r²SCAN predicts that the Mg_{i} defect in WO3 (tungstic oxide) [P21/c] has a Bader charge of the Mg atom in charge state +2 of 1.78 e.
r²SCAN gives interstitial Mg in CuAu-ordered GaAlAs2 [P-4m2] (an ordered alloy) (remark: the guest may have taken a host atom's site) a Bader charge of the Mg atom in charge state 0 of 1.59 e.
r²SCAN gives the Mg_{i} defect in 4H-carborundum a Bader charge of the Mg atom in charge state +2 of 1.65 e.
r²SCAN predicts that Mg on Al's site in InAl7N8 [Cm] (an ordered alloy, on the 2a site with 4 N neighbours at a mean 1.91 Å) has a Bader charge of the Mg atom in charge state -1 of 1.69 e.
r2SCAN+rVV10 gives a top Mg atom (originally bonded to 5 O) carrying 2 Cl and 2 PMe3 (the surface has 2 H on its O atoms) on bare MgO(100) (1.41 nm² cell) (remark: a state may be metastable) a Bader net atomic charge (NAC) of Mg of 1.71 e, a total ligand charge from Bader analysis of -1.81 e, a distance the Mg atom is displaced outwards of 2.15 Å, a length of the shortest bond between Mg and a surface atom of 1.93 Å and a number of surface bonds retained by the Mg atom of 1.
r²SCAN predicts that the Mg_{i} defect in Ta3N5 (tritantalum pentanitride) [Cmcm] has a Bader charge of the Mg atom in charge state +2 of 1.73 e.
r²SCAN predicts that interstitial Mg in CaF2 [Fm-3m] (remark: this charge state isn't settled) has a Bader charge of the Mg atom in charge state -2 of -0.58 e.
r2SCAN+rVV10 gives a top Mg atom (originally bonded to 5 F) carrying 1 NH3 on (110)-oriented MgF2 surface (periodic surface cell, 1.58 nm² in area) a Bader net atomic charge (NAC) of Mg of 1.79 e, a total ligand charge from Bader analysis of 0.04 e, a distance the Mg atom is displaced outwards of 0.15 Å, a length of the shortest bond between Mg and a surface atom of 2.00 Å and a number of surface bonds retained by the Mg atom of 5.
r²SCAN gives the Mg_{Si} defect in zincblende GeSi [F-43m] (remark: this charge state isn't settled) a Bader charge of the Mg atom in charge state 0 of 1.50 e.
r2SCAN+rVV10 gives a neutral Mg atom on Ga's site in H-covered 2×2 GaN(0001) with adsorbed N adatoms (slab model with a 1.05 nm² lateral cell) (remark: the dopant has lost some of that site's bonds; the polar slab has an unscreened field) a Bader charge of the Mg atom (in the top atomic layer (a site that bears an adatom)) of 1.70 e.
r2SCAN+rVV10 gives a top Mg atom (originally bonded to 5 Cl) carrying 1 THF on MgCl2(10-14) (1.56 nm² cell) a Bader net atomic charge (NAC) of Mg of 1.75 e, a total ligand charge from Bader analysis of 0.00 e, a distance the Mg atom is displaced outwards of 0.31 Å, a length of the shortest bond between Mg and a surface atom of 2.44 Å and a number of surface bonds retained by the Mg atom of 5.
r2SCAN+rVV10 gives the Mg_{i} defect in zincblende gallium(III) antimonide [F-43m] a Bader charge of the Mg atom in charge state +2 of 1.63 e.
r²SCAN predicts that interstitial Mg in ZrO2 [Pca21] has a Bader charge of the Mg atom in charge state +2 of 1.72 e and a Bader charge of the Mg atom in charge state 0 of 1.71 e.
r²SCAN gives the Mg_{Al} defect in alpha-aluminum trifluoride a Bader charge of the Mg atom in charge state -1 of 1.80 e.
r²SCAN predicts that the Mg_{Ge} defect in GeSi3 [P-4m2] (ordered alloy) (remark: this charge state isn't settled; may be far off, from a poor partition) has a Bader charge of the Mg atom in charge state 0 of 1.49 e.
r²SCAN predicts that the Mg_{i} defect in cubic cerium(IV) oxide has a Bader charge of the Mg atom in charge state +2 of 1.73 e.